Calculated properties

formula; space group; case; theory; remark; result
h-BN; P63/mmc; Mg substitutional on B next to a Si substitutional on B (Mg_B–Si_B), at the experimental lattice parameters, charge state 0; r2SCAN; such values missed their lab check, which had only other elements; "initial-state B 1s core-level shift ΔE_B with respect to the perfect crystal for the atom at 3.7 Å from the defect centre 0.16 eV; initial-state B 1s core-level shift ΔE_B with respect to the perfect crystal for the atom at 3.9 Å from the defect centre -1.00 eV; initial-state B 1s core-level shift ΔE_B with respect to the perfect crystal for the atom at 4.1 Å from the defect centre 0.99 eV"
cubic BAs; F-43m; Be substitutional on B next to an interstitial H atom (Be_B–H_i), charge state 0; r2SCAN; "such values missed their lab check, which had only other elements; one k-point can split like atoms by about 0.3 eV"; "initial-state ΔE_B(B 1s) w.r.t. perfect crystal (avg. of 2 atoms at r = 3.1 Å from defect center, lower-valued of 2 site types at this r) 0.01 eV; initial-state B 1s core-level binding energy shift relative to the pristine crystal, averaged over 2 atoms at 3.1 Å from the defect center (higher value of 2 inequivalent site types at that distance) 0.10 eV; initial-state B 1s core-level shift ΔE_B with respect to the perfect crystal for the atom at 3.4 Å from the defect centre 0.33 eV; initial-state B 1s core-level shift ΔE_B with respect to the perfect crystal for the atom at 3.5 Å from the defect centre -0.02 eV; initial-state chemical shift of the B 1s binding energy with respect to the defect-free host, averaged over 3 atoms located 3.8 Å from the center of the defect -0.07 eV"